Simulation summary

crystal; space group; case; method; remark; result
LaZnSrBaTe4; P2/m; -; r2SCAN meta-GGA; -; volume per atom 35.6 Å^3/atom
Al2Zn2N2SO; Pm; lattice fixed to that of Zn2Ga2N2SO; HSE06 hybrid DFT; -; "computed smallest direct gap 2.018 eV; hole effective mass (harmonic mean over directions) 0.562 m₀"
Ti5C4; I4/m; -; GFN1-xTB (tight binding); -; "polycrystalline shear modulus in the Voigt-Reuss-Hill approximation 105.7 GPa; aggregate Young's modulus Y (VRH) 276.6 GPa; c11 384.1 GPa; c12 166.7 GPa; c13 166.7 GPa; c33 394.0 GPa"
Al6BAs7; R3m; -; MS1; doubtful: it includes the strain energy of another functional's geometry; E_f -0.43 eV atom⁻¹
ZrPd5In; P4/mmm; -; DFT (PBEsol); -; lowest optical-branch frequency at the BZ center (negative for an imaginary mode) 105.7 1/cm
MnIr4CuCd2; P4/mmm; -; PET-OMat-S (machine-learned potential); -; "c44 65.43 GPa; max. Γ phonon freq. (computed cell) 223.1 1/cm; polycrystalline Poisson's ratio ν (Hill average) 0.346; polycrystalline longitudinal elastic wave velocity vl 4.065 km s⁻¹; shear sound speed (polycrystalline) 1.974 km s⁻¹; Debye temperature from elastic constants 265.9 K"
SnSiSSe3; P2_1/m; -; r2SCAN+D3(BJ); doubtful; electron effective mass 0.36 m₀
CaSrB4C4; I422; -; r2SCAN meta-GGA; -; volume per atom 11.3 Å^3/atom